Simulation summary

Q: What does HSE06 give for a (1 0 0)-oriented surface of HfBa₄As₄ (space group P4₂/nmc) (terminated by Ba (out of BaAs), with As (out of BaAs) and Ba₂HfAs₂ beneath, from the bulk band edges)?
A: The CBM depth below vacuum is 1.74 eV.

Task: estimate the r²SCAN with HSE06 band edges result for carbon on the oxygen site in calcite-type ScBO₃ (space group R-3c).
Answer: number of unpaired electrons per defect of charge -2 0.00

Q: What does HSE06 give for the germanium–germanium complex (Ge(C)–Ge(C)) in diamond (C)?
A: The total magnetisation (charge state +1) is 1 μ_B and the total magnetisation (charge state 0) is 0 μ_B.

Q: What does r2SCAN give for a (1 0 1)-oriented surface of ZnNi₃Sc₄ (space group P4/mmm) (terminated by half a layer of NiZn, with 2 Sc beneath)?
A: The work function Φ is 3.27 eV.